r2SCAN+rVV10 run on Ge(100)-(2×1), with one OH and one H on each dimer, and every OH on the same side of the row, band of the O-H stretch of OH bonded to Ge (the lower in wavenumber of 2 such; one mode per cell) at the reacting site after the step O-H* + HfCl4 → O-HfCl3* + HCl, 1.3 nm² cell (remark: the product may have lower forms) finished: harmonic normal-mode frequency = 3702 cm^-1, anharmonicity-corrected wavenumber (Morse model) = 3510 cm^-1, harmonic frequency with H replaced by D = 2695 cm^-1
ωB97X-D3(BJ) run on gaseous ZnF2⁺, doublet, cation of: zinc difluoride finished: harmonic frequency ω_1 (of 4 modes, lowest first) = 79 cm^-1, harmonic frequency ω_2 (of 4 modes, lowest first) = 125 cm^-1, harmonic frequency ω_3 (of 4 modes, lowest first) = 327 cm^-1, harmonic frequency ω_4 (of 4 modes, lowest first) = 514 cm^-1
rev-vdW-DF2 run on amorphous SiO2 with 4.1 OH per nm², band of the O-H stretch of hydrogen-bonded OH bonded to Si (the lower in wavenumber of 2 such; one mode per cell) at the reacting site after the step O-H* + O-Hf(C5H5)(NMe2)2* → (O)2Hf(C5H5)(NMe2)* + HNMe2 (earlier: HfCp(NMe2)3 binds at O-H and loses NMe2 as HNMe2), 1.5 nm² cell (remark: such values missed their lab check in r2SCAN+rVV10; one small patch, and a learned potential made the glass; the product may have lower forms) finished: harmonic normal-mode frequency = 3047 cm^-1
ωB97X-D3(BJ) run on gaseous WHF2⁺, triplet, cation of: difluorohydridotungsten finished: harmonic frequency ω_1 (of 6 modes, lowest first) = 155 cm^-1, harmonic frequency ω_2 (of 6 modes, lowest first) = 168 cm^-1, harmonic frequency ω_3 (of 6 modes, lowest first) = 680 cm^-1, harmonic frequency ω_4 (of 6 modes, lowest first) = 814 cm^-1, harmonic frequency ω_5 (of 6 modes, lowest first) = 819 cm^-1, harmonic frequency ω_6 (of 6 modes, lowest first) = 2145 cm^-1
PBEsol run on Si0.5Ge0.5(100)-(2×1) at 1 ML H coverage (one H on each dimer atom), band of the Ge-H stretch of GeH bonded to Ge and two Si (2 modes per cell), A_cell = 1.2 nm² (remark: one random arrangement of the alloy) finished: intensity-weighted average harmonic wavenumber = 2005 cm^-1
r2SCAN+rVV10 run on p(2×2) asymmetric-dimer phase of bare Si(100), band of the antisymmetric N-C stretch of CH3 bonded to N (mixed with the skeletal bend at Si bonded to N and three Si; rock of CH3 bonded to N; one mode per cell) at the reacting site after the step SiMe3(NMe2) → SiMe3* + NMe2*, A_cell = 1.2 nm² (remark: the product may have lower forms) finished: harmonic normal-mode frequency = 1186 cm^-1, harmonic frequency with H replaced by D = 1177 cm^-1
r2SCAN+rVV10 run on GaN(10-10), with one NH2 on each top Ga and one H on each top N, band of the rock of NH2 bonded to Ga (mixed with the wag of NH2 bonded to Ga; 6 modes per cell), 1.0 nm² cell finished: intensity-weighted average harmonic wavenumber = 847 cm^-1, harmonic frequency with H replaced by D = 618 cm^-1
rev-vdW-DF2 run on OH-terminated α-Al2O3(0001) with 15.3 bridging OH nm⁻², band of the O-C stretch of CH3 bonded to O (mixed with the rock of CH3 bonded to O; the higher in wavenumber of 2 such; one mode per cell) at the reacting site after the step O-H* + Hf(OMe)4 → O-Hf(OMe)3* + MeOH, A_cell = 1.4 nm² (remark: such values missed their lab check in r2SCAN+rVV10; the product may have lower forms) finished: harmonic normal-mode frequency = 1159 cm^-1
PBEsol run on β-Si3N4(0001) with 6.0 NH2 and 6.0 NH per nm², band of the N-H stretch of hydrogen-bonded NH2 bonded to two Si (the higher in wavenumber of 2 such; one mode per cell) at the reacting site after the step N-H* + MoF6 → N-MoF5* + HF, 1.5 nm² cell (remark: such values missed their lab check in r2SCAN+rVV10; the product may have lower forms) finished: harmonic normal-mode frequency = 2746 cm^-1
rev-vdW-DF2 run on hydroxylated m-HfO2(-111) with 2.3 terminal and 2.3 bridging OH groups per nm², band of the Hf-O stretch of OH bonded to Hf (mixed with the motion of the slab's own bonds; one mode per cell) at the reacting site before the step O-H* + ZnEt2 → O-ZnEt* + C2H6, A_cell = 1.3 nm² (remark: such values missed their lab check in r2SCAN+rVV10; less sure, as it couples to atoms that were held) finished: harmonic normal-mode frequency = 518 cm^-1
r2SCAN+rVV10 run on 4H-SiC(0001) with 1 ML of H atop the surface Si atoms, band of the symmetric Mo-O stretch of O bonded to Mo (one mode per cell) at the reacting site after the step Si-H* + MoO2Cl2 → Si-MoO2Cl* + HCl, A_cell = 1.0 nm² (remark: the product may have lower forms) finished: harmonic normal-mode frequency = 1028 cm^-1, harmonic frequency with H replaced by D = 1028 cm^-1
ωB97X-D3(BJ) run on gaseous AlH3, name: aluminium trihydride finished: harmonic frequency ω_1 (of 6 modes, lowest first) = 718 cm^-1, harmonic frequency ω_2 (of 6 modes, lowest first) = 805 cm^-1, harmonic frequency ω_3 (of 6 modes, lowest first) = 805 cm^-1, harmonic frequency ω_4 (of 6 modes, lowest first) = 1953 cm^-1, harmonic frequency ω_5 (of 6 modes, lowest first) = 1954 cm^-1, harmonic frequency ω_6 (of 6 modes, lowest first) = 1954 cm^-1